crystal	space group	system	functional	remark	result
Li3NiH6	C2/m	on the lattice of Li3RhH6	DFT-r2SCAN	-	mean nearest-neighbour (NN) spacing 1.707 angstrom; ⟨d⟩ from the Ni site to its 6 NNs 1.559 angstrom
TaW7	C2/m, #12	uniaxial ε_[100] = +1.6%, ε⊥ = 0	DFT-r2SCAN	-	mean nearest-neighbour (NN) spacing 2.753 angstrom; shortest W nearest-neighbour distance 2.749 angstrom; maximum first-shell bond length around tungsten 2.805 angstrom
half-Heusler TiPtGe	F-43m, #216	(110) in-plane biaxial strain of +2.4%, no out-of-plane cell relaxation	DFT-HSE06	-	mean nearest-neighbour (NN) spacing 2.597 angstrom; shortest Ge nearest-neighbour distance 2.598 angstrom; maximum first-shell bond length around germanium 2.619 angstrom
LaZnSi2	P21/m, #11	uniaxial ε_[100] = +1.5%, ε⊥ = 0	DFT-r2SCAN	-	mean nearest-neighbour (NN) spacing 2.628 angstrom; shortest Zn nearest-neighbour distance 2.424 angstrom; maximum first-shell bond length around zinc 2.554 angstrom
Pb2Mg5S4Se3	R3m	on the lattice of Hg2Mg5S4Se3	DFT-r2SCAN	-	mean nearest-neighbour (NN) spacing 2.507 angstrom; ⟨d⟩ from the Pb site to its 4 NNs 2.801 angstrom
Ga7As5Sb2	R3m, #160	at the lattice parameters of In7As5Sb2	DFT-r2SCAN	-	mean nearest-neighbour (NN) spacing 2.653 angstrom; ⟨d⟩ from the Ga site to its 4 NNs 2.704 angstrom
Ca2CoAlO6	C2/m, #12	at the lattice parameters of Ca2IrAlO6	DFT-r2SCAN	-	mean nearest-neighbour (NN) spacing 1.997 angstrom; ⟨d⟩ from the Co site to its 6 NNs 1.899 angstrom
BeCdGe2As4	I-42m, #121	at the lattice parameters of BeZnGe2As4	DFT-r2SCAN	-	mean nearest-neighbour (NN) spacing 2.298 angstrom; ⟨d⟩ from the Cd site to its 4 NNs 2.539 angstrom
Cd6Si2NF	Fm-3m, #225	at the lattice parameters of Ca6Si2NF	DFT-r2SCAN	-	mean nearest-neighbour (NN) spacing 2.546 angstrom; ⟨d⟩ from the Cd site to its 2 NNs 2.381 angstrom
D019 MoIr3	-	(0001) in-plane biaxial strain of -1.5%, no out-of-plane cell relaxation	DFT-r2SCAN	-	mean nearest-neighbour (NN) spacing 2.699 angstrom; shortest Mo nearest-neighbour distance 2.701 angstrom; maximum first-shell bond length around molybdenum 2.715 angstrom
Ti8Ge	I4/mmm, #139	at the lattice parameters of Ti8Sn	DFT-r2SCAN	-	mean nearest-neighbour (NN) spacing 2.888 angstrom; ⟨d⟩ from the Ge site to its 12 NNs 2.913 angstrom
CaCoAgSi2	I-4m2	on the lattice of CaCoCuSi2	DFT-r2SCAN	-	mean nearest-neighbour (NN) spacing 2.468 angstrom; ⟨d⟩ from the Ag site to its 4 NNs 2.374 angstrom
GaSH	Amm2	on the lattice of GaSF	HSE06+D3	-	mean nearest-neighbour (NN) spacing 1.761 angstrom; mean distance between the H site and its first-shell neighbors 1.533 angstrom
Ba3AsClBr2	P4/mmm, #123	at the lattice parameters of Sr3AsClBr2	DFT-r2SCAN	-	mean nearest-neighbour (NN) spacing 3.085 angstrom; ⟨d⟩ from the Ba site to its 6 NNs 3.103 angstrom
ordered Sb3Te0.5Se1.5	Pm, #6	(100) in-plane biaxial strain of +3.6%, no out-of-plane cell relaxation	DFT-r2SCAN	-	mean nearest-neighbour (NN) spacing 2.889 angstrom; shortest Se nearest-neighbour distance 2.754 angstrom; maximum first-shell bond length around selenium 4.018 angstrom
Cr3B4	Immm	-2.4% uniaxial strain along [001], other dimensions held	DFT-r2SCAN	-	mean nearest-neighbour (NN) spacing 1.896 angstrom; shortest Cr nearest-neighbour distance 2.097 angstrom; maximum first-shell bond length around chromium 2.295 angstrom
Zr2Pt2GaBi	I-42d, #122	(110) in-plane biaxial strain of +2%, no out-of-plane cell relaxation	DFT-HSE06	-	mean nearest-neighbour (NN) spacing 2.703 angstrom; shortest Zr nearest-neighbour distance 2.666 angstrom; maximum first-shell bond length around zirconium 3.338 angstrom
Zr2CrWTa4C8	P-1	+3% biaxial strain in the (001) plane, other dimensions held	DFT-r2SCAN	-	mean nearest-neighbour (NN) spacing 2.216 angstrom; shortest Ta nearest-neighbour distance 2.164 angstrom; maximum first-shell bond length around tantalum 2.344 angstrom
orthorhombic Mo2C	-	(100) in-plane biaxial strain of +1.5%, no out-of-plane cell relaxation	DFT-r2SCAN	-	mean nearest-neighbour (NN) spacing 2.109 angstrom; shortest C nearest-neighbour distance 2.109 angstrom; maximum first-shell bond length around carbon 2.153 angstrom
CaPt3Si2	P6/mmm, #191	at the lattice parameters of CaNi3Si2	DFT-r2SCAN	-	mean nearest-neighbour (NN) spacing 2.439 angstrom; ⟨d⟩ from the Pt site to its 8 NNs 2.459 angstrom
PdPtB	P2/m, #10	(001) in-plane biaxial strain of +2.25%, no out-of-plane cell relaxation	DFT-r2SCAN	-	mean nearest-neighbour (NN) spacing 2.146 angstrom; shortest B nearest-neighbour distance 2.131 angstrom; maximum first-shell bond length around boron 2.222 angstrom
Sc4Fe3Pd	Cmmm, #65	at the lattice parameters of Sc4Ru3Pd	DFT-r2SCAN	-	mean nearest-neighbour (NN) spacing 2.738 angstrom; ⟨d⟩ from the Fe site to its 8 NNs 2.779 angstrom
Cr4Co2CAs	P-3m1, #164	at the lattice parameters of Cr4Zn2CAs	DFT-PBEsol	-	mean nearest-neighbour (NN) spacing 2.280 angstrom; ⟨d⟩ from the Co site to its 12 NNs 2.657 angstrom
SiCl3	R-3, #148	strained +0.75% in shear between [1-100] and [11-20]	HSE06+D3	-	mean nearest-neighbour (NN) spacing 2.028 angstrom; shortest Cl nearest-neighbour distance 2.028 angstrom; maximum first-shell bond length around chlorine 2.028 angstrom
TaHg3	P-6m2, #187	at the lattice parameters of TaAu3	DFT-PBEsol	-	mean nearest-neighbour (NN) spacing 2.861 angstrom; ⟨d⟩ from the Hg site to its 12 NNs 2.899 angstrom
Y2ZrO2	I4/mmm	on the lattice of La2ZrO2	DFT-PBEsol	-	mean nearest-neighbour (NN) spacing 2.573 angstrom; ⟨d⟩ from the Y site to its 4 NNs 2.236 angstrom
Sr3C	Cmme, #67	at the lattice parameters of Ba3C	DFT-r2SCAN	-	mean nearest-neighbour (NN) spacing 2.981 angstrom; mean distance between the Sr site and its first-shell neighbors 3.853 angstrom
Ni3PdPt4Pb4	I4mm	+3% biaxial strain in the (100) plane, other dimensions held	DFT-r2SCAN	-	mean nearest-neighbour (NN) spacing 2.724 angstrom; shortest Pb nearest-neighbour distance 2.812 angstrom; maximum first-shell bond length around lead 3.092 angstrom
HfVSn2S8	P3m1	+1% biaxial strain in the (0001) plane, other dimensions held	rev-vdW-DF2	-	mean nearest-neighbour (NN) spacing 2.535 angstrom; shortest Hf nearest-neighbour distance 2.544 angstrom; maximum first-shell bond length around hafnium 2.544 angstrom
alpha-quartz SiO2	P3221	+4.5% shear strain between [0001] and [11-20]	DFT-HSE06	-	mean nearest-neighbour (NN) spacing 1.607 angstrom; shortest Si nearest-neighbour distance 1.602 angstrom; maximum first-shell bond length around silicon 1.617 angstrom
BaOsFeO6	P-31m	-	DFT-r2SCAN	doubtful: two programs disagree under PBEsol	mean nearest-neighbour (NN) spacing 1.984 angstrom
Au2InPd7Sn2	Cm, #8	at the lattice parameters of Au2AgPd7Sn2	DFT-r2SCAN	-	mean nearest-neighbour (NN) spacing 2.735 angstrom; ⟨d⟩ from the In site to its 12 NNs 2.888 angstrom